Calculated properties

Fe2Co (P-3m1)
functional: SevenNet-l3i5 (machine-learned potential)
remark: without LO-TO splitting
top optical phonon: 245 cm-1